Task: estimate the r2SCAN meta-GGA result for the Nd-Pt-Al compound NdPtAl [Pnma].
Answer: ω_p 3.3 eV, square root of the mean-square Fermi velocity 0.37 ×10⁶ m/s, Allen–Dynes logarithmically averaged phonon energy 10 meV, Allen–Dynes root-mean-square phonon frequency ω_2 15 meV, product λ⟨ω²⟩ of electron-phonon coupling strength and mean-square phonon energy 120 meV² and λ-weighted median phonon energy 9.8 meV

Task: estimate the r2SCAN meta-GGA result for Mg2CrN3 [Cmc21] (at 600 K).
Answer: intragranular κ_lat along the a axis (grain size 100 nm) 7.2 W/(m·K), intragrain lattice thermal conductivity along b for a grain size of 100 nm 7.9 W/(m·K) and lattice thermal conductivity κ_L of an individual 100 nm crystallite along the c axis 9.7 W/(m·K)

Task: estimate the r2SCAN meta-GGA result for HfCuRbSe₂S [Cmcm].
Answer: root mean square displacement (RMSD) of Rb along the crystallographic a axis at 298 K 0.134 Å, rms displacement of Rb along the b axis at 298 K 0.132 Å, √⟨u_c²⟩ of Rb at 298 K 0.136 Å, root mean square displacement (RMSD) of Cu along the crystallographic a axis at 298 K 0.130 Å, rms displacement of Cu along the b axis at 298 K 0.125 Å and √⟨u_c²⟩ of Cu at 298 K 0.107 Å

Task: estimate the r2SCAN+U result for the chromium zirconium tantalum oxide CrZrTaO₆ [P4₂nm].
Answer: first moment of the normalized chromium partial phonon density of states 303 cm^-1, first moment of the normalized zirconium partial phonon density of states 213 cm^-1, first moment of the normalized tantalum partial phonon density of states 169 cm^-1 and first moment of the normalized oxygen partial phonon density of states 454 cm^-1